Te4O9 [R-3] by G0W0 with the Bethe-Salpeter equation (from r2SCAN) -> G0W0-BSE energy of the first direct exciton 3.83 eV, calculated binding energy of the exciton associated with the optical gap 0.50 eV
ilmenite-type TlSbO3 [R-3] by G0W0 with the Bethe-Salpeter equation (from r2SCAN) -> G0W0-BSE energy of the first direct exciton 4.18 eV, calculated binding energy of the exciton associated with the optical gap 0.37 eV
ZrSeS [P3m1] by G0W0 with the Wannier-Mott model (from r2SCAN) -> G0W0-BSE energy of the first direct exciton 2.21 eV
ordered Ga0.5Al0.5Sb [R3m] by G0W0 with the Wannier-Mott model (from r2SCAN) -> G0W0-BSE energy of the first direct exciton 1.09 eV
NaTlS3 (sodium thallium sulfide) [Cm] by G0W0 with the Wannier-Mott model (from r2SCAN) (remark: with the binding by the Wannier-Mott model) -> G0W0-BSE energy of the first direct exciton 2.41 eV
LiSi2N3 [Cmc21] by G0W0 with the Bethe-Salpeter equation (from r2SCAN) -> G0W0-BSE energy of the first direct exciton 7.18 eV, calculated binding energy of the exciton associated with the optical gap 0.70 eV
Tl6Si2O7 [P-3] by G0W0 with the Wannier-Mott model (from r2SCAN) -> G0W0-BSE energy of the first direct exciton 2.69 eV
pyrite-type ZnSe2 [Pa-3] by G0W0 with the Wannier-Mott model (from r2SCAN) (remark: with the binding by the Wannier-Mott model) -> G0W0-BSE energy of the first direct exciton 2.02 eV
chalcopyrite MgSiAs2 [I-42d] by G0W0 with the Wannier-Mott model (from r2SCAN) -> G0W0-BSE energy of the first direct exciton 2.09 eV
BaLa2PtO5 (barium lanthanum platinum oxide) [P4/mbm] by G0W0 with the Bethe-Salpeter equation (from r2SCAN) -> G0W0-BSE energy of the first direct exciton 3.68 eV, calculated binding energy of the exciton associated with the optical gap 0.56 eV
carlfriesite (CaTe3O8) by G0W0 with the Bethe-Salpeter equation (from r2SCAN) -> G0W0-BSE energy of the first direct exciton 3.86 eV, calculated binding energy of the exciton associated with the optical gap 0.51 eV